Calculated properties

| Crystal | Symmetry | Case | Theory | Remark | Surface energy [J/m2] |
|---|---|---|---|---|---|
| AlCu$_{6}$ | R$\bar{3}$m, rhombohedral | (10$\bar{1}$1)-oriented surface, slab thickness = 11.2 Å | PET-MAD-S 1.6 (machine-learned potential) | - | 1.4 |
| SrPdSb | I41md | (100) surface, 4.5 Å film | DFT (PBEsol) | - | 0.8 |
| MnTlCl$_{3}$ | Pnma, orthorhombic | (001)-oriented surface, slab thickness = 14.4 Å | r2SCAN meta-GGA | - | 0.2 |
| Sc3Rh2Pt | P4/mmm | (110) surface, 9.1 Å film | DFT (PBEsol) | - | 1.6 |
| ZnScMg$_{2}$ | I4/mmm, tetragonal | (100)-oriented surface, slab thickness = 6.8 Å | DFT (PBEsol) | - | 1.2 |
| LaAlWO6 | P312 | (11-20) surface, 10.1 Å film | r2SCAN meta-GGA | - | 1.1 |
| Ni$_{7}$Co$_{2}$ | P$\bar{3}$1m, trigonal | (11$\bar{2}$0)-oriented surface, slab thickness = 6.4 Å | HSE06 hybrid DFT | doubtful: it includes the strain energy of another functional's geometry | 1.9 |
| NiSe | P4$_{2}$/mnm, tetragonal | (100)-oriented surface, slab thickness = 9.6 Å | r2SCAN meta-GGA | - | 0.6 |
| Pd4Ag5 | I4/mmm | (001) surface, 6.0 Å film | HSE06 hybrid DFT | doubtful: it includes the strain energy of another functional's geometry | 1.1 |
| Ni$_{2}$PtTi$_{2}$ | P4/mbm, tetragonal | (100)-oriented surface, slab thickness = 13.4 Å | vdW-DF3-opt2 | doubtful: it includes the strain energy of another functional's geometry | 2.6 |
| In$_{3}$RuY$_{2}$ | P6$_{3}$/mmc, hexagonal | (10$\bar{1}$0)-oriented surface, slab thickness = 10.0 Å | r2SCAN+SOC | doubtful: it includes the strain energy of another functional's geometry | 1.0 |
| Ir$_{5}$MoTi$_{4}$ | P4/mmm, tetragonal | (110)-oriented surface, slab thickness = 8.1 Å | r2SCAN+SOC | doubtful: it includes the strain energy of another functional's geometry | 2.6 |